Computed values

1. amorphous indium gallium oxide with an atomic In:Ga ratio of 1:2, O atom (bonded to 1 In and 2 Ga; 3.12 Å from the defect) at an O vacancy (charge +2; the missing O was bonded to 1 In and 2 Ga; nearest metals Ga at 2.1 Å, Ga at 2.4 Å, Ga at 2.8 Å, In at 3.2 Å and Ga at 3.4 Å): HSE06 on r²SCAN geometries (remark: such values missed their lab check; a learned potential made the glass; includes a lasting rearrangement of the glass) nuclear quadrupole coupling constant C_Q of ¹⁷O 6.30 MHz
2. amorphous indium gallium oxide with an atomic In:Ga ratio of 1:5, O atom (bonded to 1 In and 2 Ga; 3.33 Å from the defect) at an O vacancy (charge +2; the missing O was bonded to 1 In and 2 Ga; nearest metals In at 1.9 Å, Ga at 2.0 Å, Ga at 2.6 Å, Ga at 2.7 Å and In at 3.3 Å): LAK on r²SCAN geometries (remark: such values missed their lab check; a learned potential made the glass; includes a lasting rearrangement of the glass) nuclear quadrupole coupling constant C_Q of ¹⁷O 5.58 MHz
3. amorphous Ga-Zn oxide (Ga:Zn = 5:1), O atom (bonded to 3 Ga; 2.89 Å from the defect) at an O vacancy (charge +2; the missing O was bonded to 3 Ga; nearest metals Ga at 1.6 Å, Ga at 2.2 Å, Ga at 2.6 Å, Ga at 3.3 Å and Ga at 3.4 Å): r2SCAN (remark: such values missed their lab check; a learned potential made the glass; includes a lasting rearrangement of the glass) nuclear quadrupole coupling constant C_Q of ¹⁷O 5.45 MHz, asymmetry parameter η of the electric field gradient tensor 0.42
4. amorphous indium gallium oxide with an atomic In:Ga ratio of 3:1, O atom (bonded to 3 In; to 4 In without the defect; 3.42 Å from the defect) at interstitial H (charge +1; as a hydroxyl; nearest metals In at 2.4 Å, In at 2.6 Å, Ga at 2.8 Å, In at 2.8 Å and In at 3.0 Å): HSE06 on r²SCAN geometries (remark: such values missed their lab check; a learned potential made the glass; includes a lasting rearrangement of the glass) nuclear quadrupole coupling constant C_Q of ¹⁷O 4.84 MHz
5. amorphous 3:2:1 indium-gallium-zinc oxide, O atom (bonded to 3 In and 1 Ga; to 2 In and 1 Ga without the defect; 2.96 Å from the defect) at interstitial H (charge -1; as a hydroxyl; nearest metals Ga at 2.6 Å, Ga at 2.6 Å, In at 2.6 Å, Ga at 2.6 Å and In at 2.7 Å): LAK on r²SCAN geometries (remark: such values missed their lab check; a learned potential made the glass; it may ionize in a larger cell; metals trap two of the electrons, and in HSE06 such forms are almost never as stable as charge +1) nuclear quadrupole coupling constant C_Q of ¹⁷O 2.95 MHz
6. amorphous 5:1:6 indium-gallium-zinc oxide, O atom (bonded to 1 In and 3 Zn; 3.10 Å from the defect) at interstitial H (charge -1; as H on metal; nearest metals Zn at 1.6 Å, In at 2.0 Å, Zn at 2.4 Å, Zn at 2.6 Å and Zn at 3.2 Å): r2SCAN (remark: such values missed their lab check; a learned potential made the glass; usually not the lowest form at this charge; includes a lasting rearrangement of the glass) nuclear quadrupole coupling constant C_Q of ¹⁷O -4.50 MHz, asymmetry parameter η of the electric field gradient tensor 0.66
7. amorphous indium zinc oxide with an atomic In:Zn ratio of 5:1, O atom (bonded to 3 In; to 3 In and 1 Zn without the defect; 1.53 Å from the defect) at interstitial H (charge +1; as a hydroxyl; nearest metals Zn at 2.5 Å, Zn at 2.5 Å, In at 2.7 Å, In at 2.7 Å and In at 2.8 Å): LAK on r²SCAN geometries (remark: such values missed their lab check; a learned potential made the glass) nuclear quadrupole coupling constant C_Q of ¹⁷O 2.29 MHz
8. amorphous indium zinc oxide with an atomic In:Zn ratio of 1:3, O atom (bonded to 4 Zn; 3.28 Å from the defect) at an O vacancy holding two H (charge +2; as one H on metal and a hydroxyl; the missing O was bonded to 1 In and 3 Zn; nearest metals In at 1.9 Å, Zn at 2.2 Å, Zn at 2.2 Å, Zn at 2.3 Å and In at 3.3 Å): HSE06 on r²SCAN geometries (remark: such values missed their lab check; a learned potential made the glass) nuclear quadrupole coupling constant C_Q of ¹⁷O 1.37 MHz
9. amorphous 1:3:6 indium-gallium-zinc oxide, O atom (bonded to 1 Ga and 3 Zn; 3.26 Å from the defect) at interstitial H (charge -1; as H on metal; nearest metals In at 1.8 Å, Zn at 1.9 Å, Zn at 2.5 Å, Zn at 3.0 Å and Zn at 3.0 Å): HSE06 on r²SCAN geometries (remark: such values missed their lab check; a learned potential made the glass; usually not the lowest form at this charge) nuclear quadrupole coupling constant C_Q of ¹⁷O -1.98 MHz
10. amorphous gallium zinc oxide with an atomic Ga:Zn ratio of 1:1, O atom (neighbours Ga at 1.97 Å (which has 4 O), Zn at 1.97 Å (4 O), Ga at 1.98 Å (4 O), Zn at 2.13 Å (4 O); 2.61 Å from the defect) at an O vacancy holding two H (charge 0; as two H on metals; the missing O was bonded to 2 Ga and 1 Zn; nearest metals Ga at 1.8 Å, Zn at 2.0 Å, Zn at 3.0 Å, Zn at 3.1 Å and Ga at 3.2 Å): r2SCAN (remark: such values missed their lab check; a learned potential made the glass; includes a lasting rearrangement of the glass) nuclear quadrupole coupling constant C_Q of ¹⁷O 5.41 MHz, asymmetry parameter η of the electric field gradient tensor 0.85
11. amorphous In-Ga-Zn oxide (In:Ga:Zn = 2:3:1), O atom (bonded to 2 Ga and 1 Zn; 2.91 Å from the defect) at an O vacancy with one H 2.5 Å away (charge -1; as H on metal; the missing O was bonded to 2 Ga and 1 Zn; the metals nearest to the vacant site are Ga at 1.4 Å, Zn at 1.6 Å, Ga at 2.9 Å, Ga at 3.4 Å and Zn at 3.4 Å): LAK on r²SCAN geometries (remark: such values missed their lab check; a learned potential made the glass; metals trap two of the electrons, and in HSE06 such forms are almost never as stable as charge +1) nuclear quadrupole coupling constant C_Q of ¹⁷O 5.19 MHz
12. amorphous gallium zinc oxide with an atomic Ga:Zn ratio of 2:1, O atom (bonded to 2 Ga and 1 Zn; 2.85 Å from the defect) at an O vacancy holding one H (charge -1; as H on metal; the missing O was bonded to 3 Ga; nearest metals Ga at 1.7 Å, Ga at 1.8 Å, Ga at 2.2 Å, Zn at 2.9 Å and Ga at 3.1 Å): HSE06 on r²SCAN geometries (remark: such values missed their lab check; a learned potential made the glass; metals trap two of the electrons; the sign means little, as η is near 1) nuclear quadrupole coupling constant C_Q of ¹⁷O 4.37 MHz
13. amorphous 10:1:1 indium-gallium-zinc oxide, O atom (bonded to 4 In; 3.46 Å from the defect) at an O vacancy (charge +2; the missing O was bonded to 2 In and 1 Zn; nearest metals Zn at 1.9 Å, In at 2.2 Å, In at 2.3 Å, In at 3.2 Å and In at 3.5 Å): HSE06 on r²SCAN geometries (remark: such values missed their lab check; a learned potential made the glass) nuclear quadrupole coupling constant C_Q of ¹⁷O 1.71 MHz
14. amorphous indium zinc oxide with an atomic In:Zn ratio of 1:5, O atom (bonded to 2 In and 2 Zn; 3.73 Å from the defect) at interstitial H (charge -1; as a hydroxyl; nearest metals Zn at 2.5 Å, Zn at 2.5 Å, Zn at 2.6 Å, Zn at 2.7 Å and In at 2.9 Å): HSE06 on r²SCAN geometries (remark: such values missed their lab check; a learned potential made the glass; it may ionize in a larger cell; metals trap two of the electrons, and in HSE06 such forms are almost never as stable as charge +1; includes a lasting rearrangement of the glass) nuclear quadrupole coupling constant C_Q of ¹⁷O 2.26 MHz
15. glassy Ga₂O₃, O atom (bonded to 3 Ga; 3.73 Å from the defect) at interstitial H (charge -1; as H on metal; nearest metals Ga at 1.6 Å, Ga at 2.8 Å, Ga at 2.9 Å, Ga at 3.0 Å and Ga at 3.2 Å): LAK on r²SCAN geometries (remark: such values missed their lab check; a learned potential made the glass; usually not the lowest form at this charge) nuclear quadrupole coupling constant C_Q of ¹⁷O 3.64 MHz
16. amorphous 1:3:2 indium-gallium-zinc oxide, O atom (bonded to 3 Ga; 2.81 Å from the defect) at an O vacancy holding two H (charge 0; as two H on metals; the missing O was bonded to 1 Ga and 3 Zn; nearest metals Zn at 1.7 Å, Zn at 2.0 Å, Ga at 2.3 Å, Zn at 2.9 Å and Ga at 3.2 Å): LAK on r²SCAN geometries (remark: such values missed their lab check; a learned potential made the glass; the sign means little, as η is near 1) nuclear quadrupole coupling constant C_Q of ¹⁷O -3.39 MHz
17. amorphous gallium zinc oxide with an atomic Ga:Zn ratio of 1:5, O atom (bonded to 1 Ga and 2 Zn; to 1 Ga and 3 Zn without the defect; 2.70 Å from the defect) at an O vacancy holding two H (charge 0; as two H on metals; the missing O was bonded to 2 Ga and 1 Zn; nearest metals Ga at 1.8 Å, Zn at 2.0 Å, Ga at 2.8 Å, Zn at 3.2 Å and Zn at 3.3 Å): r2SCAN (remark: such values missed their lab check; a learned potential made the glass; includes a lasting rearrangement of the glass) nuclear quadrupole coupling constant C_Q of ¹⁷O 4.29 MHz, asymmetry parameter η of the electric field gradient tensor 0.33
18. amorphous 1:1:2 indium-gallium-zinc oxide, O atom (bonded to 2 In and 1 Ga; 3.68 Å from the defect) at interstitial H (charge +1; as a hydroxyl; nearest metals Zn at 2.4 Å, In at 2.6 Å, In at 2.7 Å, Zn at 2.9 Å and Zn at 3.0 Å): LAK on r²SCAN geometries (remark: such values missed their lab check; a learned potential made the glass; the sign means little, as η is near 1) nuclear quadrupole coupling constant C_Q of ¹⁷O -3.64 MHz
19. amorphous indium zinc oxide with an atomic In:Zn ratio of 1:2, O atom (bonded to 1 In and 3 Zn; 3.62 Å from the defect) at an O vacancy holding one H (charge -1; as H on metal; the missing O was bonded to 2 In and 2 Zn; nearest metals In at 1.9 Å, Zn at 2.1 Å, Zn at 2.1 Å, In at 2.2 Å and Zn at 3.5 Å): r2SCAN (remark: such values missed their lab check; a learned potential made the glass; it may ionize in a larger cell; metals trap two of the electrons, and in HSE06 such forms are almost never as stable as charge +1) nuclear quadrupole coupling constant C_Q of ¹⁷O 2.54 MHz, asymmetry parameter η of the electric field gradient tensor 0.20
20. amorphous 5:1:3 indium-gallium-zinc oxide, O atom (bonded to 2 In and 1 Zn; 3.91 Å from the defect) at an O vacancy holding one H (charge -1; as H on metal; the missing O was bonded to 2 In and 2 Zn; nearest metals In at 1.7 Å, In at 2.0 Å, Zn at 2.3 Å, Zn at 2.9 Å and Ga at 3.6 Å): r2SCAN (remark: such values missed their lab check; a learned potential made the glass; it may ionize in a larger cell; metals trap two of the electrons, and in HSE06 such forms are almost never as stable as charge +1) nuclear quadrupole coupling constant C_Q of ¹⁷O 5.24 MHz, asymmetry parameter η of the electric field gradient tensor 0.46
21. amorphous 3:1:1 indium-gallium-zinc oxide, O atom (bonded to 2 In and 2 Zn; 2.51 Å from the defect) at an O vacancy with one H 2.9 Å away (charge -1; as H on metal; the missing O was bonded to 2 In, 1 Ga and 1 Zn; the metals nearest to the vacant site are In at 1.4 Å, Ga at 1.7 Å, In at 2.5 Å, Zn at 2.5 Å and In at 3.6 Å): r2SCAN (remark: such values missed their lab check; a learned potential made the glass; metals trap two of the electrons, and in HSE06 such forms are almost never as stable as charge +1) nuclear quadrupole coupling constant C_Q of ¹⁷O 2.08 MHz, asymmetry parameter η of the electric field gradient tensor 0.77
22. amorphous gallium zinc oxide with an atomic Ga:Zn ratio of 1:2, O atom (bonded to 1 Ga and 3 Zn at 1.93 to 2.04 Å), pristine structure from quench run 6: HSE06 on r²SCAN geometries (remark: such values missed their lab check; a learned potential made the glass) nuclear quadrupole coupling constant C_Q of ¹⁷O 1.37 MHz
23. amorphous 1:2:1 indium-gallium-zinc oxide, O atom (bonded to 2 Ga and 1 Zn; 3.09 Å from the defect) at interstitial H (charge -1; as a hydroxyl; nearest metals Ga at 2.5 Å, Ga at 2.5 Å, Ga at 2.8 Å, In at 2.8 Å and In at 3.0 Å): r2SCAN (remark: such values missed their lab check; a learned potential made the glass; it may ionize in a larger cell; metals trap two of the electrons, and in HSE06 such forms are almost never as stable as charge +1; includes a lasting rearrangement of the glass; the sign means little, as η is near 1) nuclear quadrupole coupling constant C_Q of ¹⁷O -4.46 MHz, asymmetry parameter η of the electric field gradient tensor 0.92
24. low-density a-InGaZnO₄ (ρ = 4.75 g/cm³), O atom (bonded to 2 In and 2 Zn; 3.32 Å from the defect) at an O vacancy (charge +2; the missing O was bonded to 3 In and 1 Ga; nearest metals In at 2.0 Å, In at 2.2 Å, Ga at 2.4 Å, In at 2.8 Å and Zn at 3.6 Å): HSE06 on r²SCAN geometries (remark: such values missed their lab check; a learned potential made the glass; includes a lasting rearrangement of the glass) nuclear quadrupole coupling constant C_Q of ¹⁷O -1.58 MHz
25. amorphous 4:1:1 indium-gallium-zinc oxide, O atom (bonded to 2 In and 1 Zn at 1.85 to 2.23 Å), pristine structure from quench run 7: r2SCAN (remark: such values missed their lab check; a learned potential made the glass) nuclear quadrupole coupling constant C_Q of ¹⁷O 4.12 MHz, asymmetry parameter η of the electric field gradient tensor 0.26
26. amorphous In-Ga oxide (In:Ga = 2:1), O atom (bonded to 3 In and 1 Ga; 2.90 Å from the defect) at an O vacancy holding two H (charge 0; as two H on metals; the missing O was bonded to 1 In and 2 Ga; nearest metals Ga at 2.0 Å, Ga at 2.1 Å, In at 2.4 Å, In at 2.9 Å and Ga at 3.6 Å): HSE06 on r²SCAN geometries (remark: such values missed their lab check; a learned potential made the glass; the sign means little, as η is near 1) nuclear quadrupole coupling constant C_Q of ¹⁷O 3.44 MHz
27. amorphous In-Ga-Zn oxide (In:Ga:Zn = 2:1:2), O atom (of a hydroxyl; neighbours In at 2.07 Å (which has 6 O), In at 2.17 Å (5 O); H at 0.979 Å; 0.98 Å from the defect) at interstitial H (charge +1; as a hydroxyl; nearest metals In at 2.5 Å, In at 2.5 Å, In at 2.7 Å, Zn at 3.0 Å and In at 3.3 Å): LAK on r²SCAN geometries (remark: such values missed their lab check; a learned potential made the glass) nuclear quadrupole coupling constant C_Q of ¹⁷O -5.70 MHz, asymmetry parameter η of the electric field gradient tensor 0.52
28. amorphous 4:2:3 indium-gallium-zinc oxide, O atom (bonded to 2 In and 2 Zn; 2.64 Å from the defect) at an O vacancy (charge +2; the missing O was bonded to 2 In, 1 Ga and 1 Zn; nearest metals In at 2.1 Å, Zn at 2.3 Å, Ga at 2.5 Å, In at 2.7 Å and In at 3.4 Å): HSE06 on r²SCAN geometries (remark: such values missed their lab check; a learned potential made the glass) nuclear quadrupole coupling constant C_Q of ¹⁷O 3.37 MHz
29. amorphous indium zinc oxide with an atomic In:Zn ratio of 1:1, O atom (bonded to 2 In and 2 Zn; 3.25 Å from the defect) at interstitial H (charge -1; as a hydroxyl; nearest metals In at 2.6 Å, Zn at 2.6 Å, In at 2.6 Å, In at 2.9 Å and Zn at 2.9 Å): LAK on r²SCAN geometries (remark: such values missed their lab check; a learned potential made the glass; metals trap two of the electrons, and in HSE06 such forms are almost never as stable as charge +1; includes a lasting rearrangement of the glass) nuclear quadrupole coupling constant C_Q of ¹⁷O -2.56 MHz
30. amorphous 2:1:3 indium-gallium-zinc oxide, O atom (bonded to 3 In and 1 Zn at 2.05 to 2.24 Å), pristine structure from quench run 5: r2SCAN (remark: such values missed their lab check; a learned potential made the glass) nuclear quadrupole coupling constant C_Q of ¹⁷O -2.17 MHz, asymmetry parameter η of the electric field gradient tensor 0.57